Simulation summary

| Compound | Symmetry | Case | Functional | Remark | Result |
|---|---|---|---|---|---|
| FeCoPtNi | Pmm2, orthorhombic | - | DFT-PBEsol | - | average volume per atom 11.9 Å³/atom |
| GeSi<sub>5</sub>N<sub>8</sub> | F-43m, cubic | Ge<sub>Si</sub><sup>0</sup> (6-fold site), 28-atom cell | rSCAN | - | theoretical largest E<sub>g</sub> near the Fermi energy 3.504 eV; theoretical occupied-unoccupied gap 3.504 eV |
| TaMoGe2Si2 | C2/m | (100) surface, 8.1 Å film | DFT-PBEsol | - | average nearest-neighbour interatomic distance 2.584 Å; geometric slab thickness excluding atomic radii 6.729 Å; shortest nearest-neighbor distance 2.516 Å |
| TiPtSi2 | Pmc21 | - | DFT-PBE | - | average volume per atom 15.0 Å³/atom |
| CaCo<sub>2</sub>As<sub>2</sub> | I4/mmm, tetragonal | V<sub>Co</sub><sup>0</sup>, 25-atom cell | DFT-PBE | - | near-Fermi-level density of states (DOS, window half-width ≈ 0.4 eV) 0.682 states/eV per atom; spin polarisation near the Fermi level 5.23 %; total magnetic moment per cell 5.216 μ_B; max. atomic spin moment m<sub>s</sub> 0.701 μ_B |
| CsTlPb<sub>2</sub>Br<sub>6</sub> | Pmn2<sub>1</sub>, orthorhombic | - | DFT (r2SCAN) | doubtful: it includes the strain energy of another functional's geometry | CsPbBr<sub>3</sub>–TlPbBr<sub>3</sub> mixing energy (Pnma endmembers as reference) 5.149 meV per atom |
| NbSi<sub>3</sub>C<sub>4</sub>(11-20) surface | R3m, rhombohedral | 7.8 Å film | DFT (r2SCAN) | - | vacuum work function 4.32 eV |
| Ga<sub>4</sub>Se<sub>3</sub>S | P3m1, trigonal | Ga<sub>Se</sub><sup>0</sup> (site 1 of 3), 32-atom cell | PBEsol+D3(BJ) | doubtful: the moment doesn't fit the electron count, so bands are partly filled on this k-mesh | total magnetic moment per cell 0.562 μ_B; max. atomic spin moment m<sub>s</sub> 0.086 μ_B |
| Ga<sub>4</sub>AlPAs<sub>4</sub>(100) surface | I-4m2, tetragonal | 8.0 Å film | r2SCAN+rVV10 | - | E<sub>vac</sub> − E<sub>CBM</sub> 4.10 eV |
| Li<sub>6</sub>SbAs | Amm2, orthorhombic | - | AM05 | - | electron band mass 0.28 mₑ |
| Hf<sub>8</sub>C<sub>5</sub> | R-3m, rhombohedral | Ta<sub>Hf</sub> (3-fold site), 12.5% Ta | DFT-PBEsol | - | unit-cell parameter a 6.463 Å; cell parameter along the c axis 15.80 Å; mean dopant–neighbour distance over the 3 closest atoms 2.159 Å; volume change per atom -1.783 % |
| CdMg<sub>3</sub>ZnTe<sub>5</sub> | Pm, monoclinic | - | DFT (LDA) | doubtful: it includes the strain energy of another functional's geometry | CdZn<sub>4</sub>Te<sub>5</sub>–CdMg<sub>4</sub>Te<sub>5</sub> mixing energy (Cm endmembers as reference) 9.750 meV per atom |